DFT results

| crystal | symmetry | method | result |
|---|---|---|---|
| KCaAlF6 | Imma | r2SCAN meta-GGA | electron effective mass along a 0.57 m₀; electron effective mass along the c axis 0.59 m₀; me* along b 0.59 m₀ |
| LiCs₃P₂O₇ | C222₁ | r2SCAN meta-GGA | electron effective mass along the c axis 0.45 m₀; electron effective mass along a 0.45 m₀; me* along b 0.51 m₀ |
| V₂Cr₃NaSe₈ | C2/m | r2SCAN meta-GGA | effective mass of electrons along the ab-plane normal 0.72 m₀; me* along b 1.0 m₀; electron effective mass along a 1.2 m₀ |
| CaMnO3 | Pnma | r2SCAN+U | electron effective mass along the c axis 0.52 m₀; electron effective mass along a 0.54 m₀; me* along b 0.88 m₀ |
| Au₂RbCs₃H₆ | P3̄m1 | r2SCAN+rVV10 | me* in the ab plane 1.9 m₀; electron effective mass along the c axis 0.78 m₀ |
| YKRb₂Br₆ | P2₁/c | r2SCAN+rVV10 | me* along b 4.9 m₀; electron effective mass at 4° from c* 5.9 m₀; effective electron mass at 4° to the a direction 14 m₀ |
| RbHIF₇ | P1̄ | r2SCAN meta-GGA | electron effective mass at 10° from [11̄1̄] 5.2 m₀; electron effective mass at 25° from [101] 8.8 m₀; electron effective mass at 12° from [110] 11 m₀ |
| Li2CrCl4 | C2/c | r2SCAN+U | electron effective mass along a 1.7 m₀; me* along b 1.7 m₀; effective mass of electrons along the ab-plane normal 43 m₀ |
| MoRhGaO₆ | P4₂nm | r2SCAN meta-GGA | me* in the ab plane 1.3 m₀; electron effective mass along the c axis 1.4 m₀ |
| Fe2RuBr8 | C2/m | r2SCAN+U+rVV10 | electron effective mass along the c axis 2.1 m₀ |
| V₃Nb₂Ag₁₅S₂₀ | P4̄2m | r2SCAN+rVV10 | me* in the ab plane 4.4 m₀ |
| PbLi₂SiSe₂S₂ | C2 | r2SCAN meta-GGA | electron effective mass at 11° from c* 0.31 m₀; me* along b 0.53 m₀; effective electron mass at 11° to the a direction 1.0 m₀ |
| C₂₈H₂₆N₂Te₂ | P1̄ | r2SCAN+rVV10 | effective electron mass at 16° to the a direction 1.5 m₀; electron effective mass at 19° from the normal to the ac plane 2.7 m₀ |
| CeCmCl₅ | P2₁/m | r2SCAN+U | me* along b 5.6 m₀ |
| CaNaPS₄ | P2₁/m | r2SCAN meta-GGA | me* along b 0.56 m₀; electron effective mass along [101̄] 0.91 m₀; electron effective mass at 12° from [101] 2.6 m₀ |
| AgScC₂O₆ | C2/c | r2SCAN meta-GGA | effective electron mass at 3° to the a direction 1.2 m₀; me* along b 1.4 m₀; electron effective mass at 3° from c* 6.1 m₀ |